Simulation summary

At the LDA level, 1T-HfS₂ shows a lowest optical phonon at the zone centre (negative if imaginary) of 155.3 cm⁻¹.
According to GGA-PBE, vacancy-ordered double perovskite Cs₂TiCl₆ has a lowest optical phonon at the zone centre (negative if imaginary) of 43.42 cm⁻¹.
According to PET-OMat-S (machine-learned potential), TaMo2 in I4/mmm has a lowest optical phonon at the zone centre (negative if imaginary) of 162.7 cm⁻¹.
At the PET-OMat-S (machine-learned potential) level, Nb2 P5 Ta2 W1 in R3̄m shows a lowest optical phonon at the zone centre (negative if imaginary) of -35.88 cm⁻¹.
At the PET-OMat-S (machine-learned potential) level, LaOs3Sn2 in P6/mmm shows a lowest optical phonon at the zone centre (negative if imaginary) of -87.85 cm⁻¹.
According to GGA-PBE, O6 Pb2 Sn1 Zr1 in P4mm has a lowest optical phonon at the zone centre (negative if imaginary) of -63.27 cm⁻¹, a mean electronic relative permittivity of 6.000, a long-wavelength refractive index (mean over directions) of 2.450 and a birefringence (extraordinary less ordinary index) of -0.064.
According to PET-MAD-S 1.6+D3(BJ) (machine-learned potential), Hg1 Na1 Sb1 in P6₃/mmc has a lowest optical phonon at the zone centre (negative if imaginary) of -54.15 cm⁻¹.
At the PET-OMAD-S+D3(BJ) (machine-learned potential) level, InAlSb2 in P3m1 (+1% biaxial strain in the (0001) plane, other dimensions held) shows a lowest optical phonon at the zone centre (negative if imaginary) of 37.37 cm⁻¹.